Simulation summary

Calculations on the gas-phase dissociative ionization e⁻ + SnH(NMe2) → SnH⁺ + NMe2 + 2 e⁻ with PBE0-D3(BJ)//ωB97X-D3(BJ) (remark: not checked against measurements) yield a thermodynamic threshold (T = 0 K) of 9.95 eV.

With B2GP-PLYP-D3(BJ)//ωB97X-D3(BJ), we obtain for the gas-phase dissociative ionization e⁻ + PbH3 → PbH2⁺ (as loosely held pieces) + H + 2 e⁻ (remark: not checked against measurements) a thermodynamic threshold (T = 0 K) of 7.79 eV.

Calculations on the dissociative attachment process e + BaH2 → H⁻ + BaH in the gas phase with PBE0-D3(BJ)//ωB97X-D3(BJ) (remark: not checked against measurements) yield a thermodynamic threshold (T = 0 K) of 1.74 eV.

With PBE0-D3(BJ)//ωB97X-D3(BJ), we obtain for the gas-phase dissociative electron attachment e⁻ + MoOCl(NEtMe) → MoO(NEtMe) + Cl⁻ (remark: not checked against measurements; a ground state's spin is unsure) a thermodynamic threshold (T = 0 K) of 0.89 eV.